Ca3Mg2Al(110) [P4/mmm, No. 123], slab thickness = 10.8 Å / PET-MAD-S 1.6 (machine-learned potential) / surface energy 0.7 J/m2